Computed values

RbTl₂MoF₆ in P2₁/c by r²SCAN+U → saturation magnetic polarisation Js 0.18 T
NiPt2O6 in P-31m by r²SCAN+U → saturation magnetic polarisation Js 0.48 T, spin polarization at EF -100 %
Cs2CrPu2S6 in C2/m by r²SCAN+rVV10 → saturation magnetic polarisation Js 0.44 T, spin polarization at EF 100 %
FePt₂Cu in R-3m by r2SCAN → saturation magnetic polarisation Js 0.76 T, spin polarization at EF -36 %
Ce₃UO₈ in R-3m by r²SCAN+U → saturation magnetic polarisation Js 0.14 T, spin polarization at EF 100 %
RbCrMo₂O₈ in P-3 by r²SCAN+U → saturation magnetic polarisation Js 0.17 T
Np₂O₂IBr in P4mm by r²SCAN+rVV10 → saturation magnetic polarisation Js 0.68 T
SrMg₃₀FeO₃₂ in P4/mmm by r²SCAN+U → saturation magnetic polarisation Js 0.076 T
RbUMoO₆ in Imma by r²SCAN+U → saturation magnetic polarisation Js 0.076 T
Cs₂Cd₃ZnF₁₂ in R-3m by r2SCAN → saturation magnetic polarisation Js 0.071 T, spin polarization at EF -94 %
Ni₄Rh₂Zn in C2/m by r2SCAN → saturation magnetic polarisation Js 0.61 T, spin polarization at EF -60 %
K2TlUCl8 in P2/m by r²SCAN+U → saturation magnetic polarisation Js 0.027 T
RbNpCl4 in C2/c by r²SCAN+rVV10 → saturation magnetic polarisation Js 0.25 T
Ni₅Pd in Cmmm by r2SCAN → saturation magnetic polarisation Js 0.71 T, spin polarization at EF -77 %
Sr₈InAl₂ in Immm by r2SCAN → saturation magnetic polarisation Js 0.018 T, spin polarization at EF 28 %
Sr₂RuNbO₆ in I4/m by r2SCAN → saturation magnetic polarisation Js 0.093 T, spin polarization at EF -100 %